Calculated properties

Formula & Symmetry & Theory & Result & measured \\
\hline
BeBa3O4 & R-3c, No. 167 & r2SCAN+rVV10 & volumetric mass density 5.82 g/cm³; energy relative to the most stable decomposition products -14 meV per atom; energy of cohesion 5.67 eV per atom & - \\
Mo7Al8FeO24 & Pm, No. 6 & r2SCAN+U & volumetric mass density 4.64 g/cm³; energy relative to the most stable decomposition products 94 meV per atom & - \\
U4CN3 & R-3m, No. 166 & r2SCAN & volumetric mass density 13.84 g/cm³; energy relative to the most stable decomposition products 17 meV per atom; energy of cohesion 6.67 eV per atom; density of states at the Fermi level 0.79 per eV per atom & - \\
MoTiN4H2 & Pm, No. 6 & r2SCAN+rVV10 & volumetric mass density 4.23 g/cm³; energy relative to the most stable decomposition products 261 meV per atom; energy of cohesion 4.95 eV per atom & - \\
NbRh4Ga3 & P21/m & r2SCAN & volumetric mass density 10.42 g/cm³; energy of cohesion 5.27 eV per atom; density of states at the Fermi level 0.311 per eV per atom & - \\
TiBi2O5 & P1, No. 1 & r2SCAN & volumetric mass density 7.32 g/cm³; energy relative to the most stable decomposition products 26 meV per atom; energy of cohesion 4.97 eV per atom & - \\
Aurivillius-phase calcium bismuth titanate & Cmc2_1, No. 36 & r2SCAN & volumetric mass density 7.19 g/cm³; energy relative to the most stable decomposition products -3 meV per atom; energy of cohesion 5.56 eV per atom & - \\
copper(II) molybdate-III & - & r2SCAN & volumetric mass density 5.56 g/cm³; energy relative to the most stable decomposition products -7 meV per atom; energy of cohesion 5.13 eV per atom & - \\
Tl2GdCa & P4/mmm, No. 123 & r2SCAN & volumetric mass density 8.94 g/cm³; energy relative to the most stable decomposition products 17 meV per atom; energy of cohesion 3.06 eV per atom; density of states at the Fermi level 0.54 per eV per atom & - \\
Zr3Sr2N5 & P2_1/m, No. 11 & PBEsol & volumetric mass density 6.27 g/cm³; energy relative to the most stable decomposition products 27 meV per atom; density of states at the Fermi level 0.17 per eV per atom & - \\
W5V4S & Cmcm, No. 63 & PBEsol & volumetric mass density 13.46 g/cm³; energy relative to the most stable decomposition products 27 meV per atom; density of states at the Fermi level 0.47 per eV per atom & - \\
W5Na4S20 & P1, No. 1 & r2SCAN+rVV10 & volumetric mass density 4.06 g/cm³; energy of cohesion 4.45 eV per atom & - \\
InAu3 & P6_3/mmc, No. 194 & r2SCAN+rVV10 & volumetric mass density 16.17 g/cm³; energy of cohesion 3.66 eV per atom; density of states at the Fermi level 0.325 per eV per atom & - \\
K2NiC4N4 & P2_1/c, No. 14 & r2SCAN & volumetric mass density 1.87 g/cm³; energy relative to the most stable decomposition products 76 meV per atom; energy of cohesion 5.29 eV per atom & density 1.875 g/cm³ \\
orthorhombic germanium monosulfide & Pnma, No. 62 & r2SCAN & volumetric mass density 3.93 g/cm³; energy relative to the most stable decomposition products 44 meV per atom; energy of cohesion 3.67 eV per atom & density 4.24 g/cm³ (orthorhombic, single crystal, calculated from X-ray cell), cohesive energy 715 kJ/mol (heats of formation) \\
Mn5V3Si16 & C2/m, No. 12 & r2SCAN & volumetric mass density 5.17 g/cm³; energy relative to the most stable decomposition products 38 meV per atom; energy of cohesion 4.65 eV per atom; density of states at the Fermi level 0.18 per eV per atom & - \\
Hg7Mg2Se2S7 & Imm2, No. 44 & r2SCAN+rVV10 & volumetric mass density 6.63 g/cm³; energy relative to the most stable decomposition products 53 meV per atom; energy of cohesion 2.50 eV per atom & - \\
Sn8AuNi & C222, No. 21 & r2SCAN & volumetric mass density 8.31 g/cm³; energy relative to the most stable decomposition products 89 meV per atom; energy of cohesion 3.41 eV per atom; density of states at the Fermi level 0.36 per eV per atom & - \\
CdNbTa2P2S2 & Pmn2_1, No. 31 & r2SCAN & volumetric mass density 7.87 g/cm³; energy relative to the most stable decomposition products 41 meV per atom; energy of cohesion 5.51 eV per atom; density of states at the Fermi level 0.27 per eV per atom & - \\
AgO & P21/c & r2SCAN & volumetric mass density 7.60 g/cm³; energy relative to the most stable decomposition products -36 meV per atom; energy of cohesion 3.01 eV per atom & density 7.5 g/cm³ (298 K) \\
Co4LiO8 & F-43m, No. 216 & r2SCAN & volumetric mass density 4.97 g/cm³; energy of cohesion 4.60 eV per atom; density of states at the Fermi level 0.552 per eV per atom & - \\
AlMg2SrN3 & Pbca, No. 61 & r2SCAN & volumetric mass density 3.70 g/cm³; energy of cohesion 4.39 eV per atom & - \\
ScHfTi2N4 & C2/m & r2SCAN & volumetric mass density 7.44 g/cm³; energy relative to the most stable decomposition products 29 meV per atom; energy of cohesion 6.86 eV per atom; density of states at the Fermi level 0.28 per eV per atom & - \\
SnAu4Pd5 & Cmmm, No. 65 & r2SCAN & volumetric mass density 14.57 g/cm³; energy relative to the most stable decomposition products 10 meV per atom; energy of cohesion 3.98 eV per atom; density of states at the Fermi level 0.28 per eV per atom & - \\